DFT results

| Formula | Space group | Case | Functional | Result |
|---|---|---|---|---|
| cubic ZrN | Fm-3m | vacancy-assisted Ag migration, on Zr's site, paired with a vacancy of Zr | r²SCAN | Bader charge of Ag (at the transition state) 0.35 e; magnetic moment of Ag (at the transition state) 0.0 μB; relaxation volume (at the transition state) 5.8 Å³; shortest Ag-N distance (at the transition state) 2.20 Å; shortest Ag-Zr distance (at the transition state) 2.69 Å |
| hexagonal WC | P-6m2 | vacancy-assisted Ag migration, on W's site, paired with a vacancy of W | r²SCAN | Bader charge of Ag (at the transition state) 0.23 e; magnetic moment of Ag (at the transition state) 0.0 μB; relaxation volume (at the transition state) 1.4 Å³; shortest Ag-C distance (at the transition state) 2.14 Å; shortest Ag-W distance (at the transition state) 2.52 Å |